{"compound": "Mn2Ni3Zn", "space_group": "P-3m1", "method": "DFT-PBEsol", "electronic DOS in a window of about ±0.4 eV centered on the Fermi energy [states/eV per atom]": 0.667, "DOS spin polarization near EF [%]": -26.22, "max. atomic spin moment ms [μ_B]": 3.379}
{"compound": "Cu5Ru", "space_group": "Cmmm, #65", "system": "at 5 GPa", "method": "hybrid DFT (HSE06)", "computed E_gap [eV]": 0.00}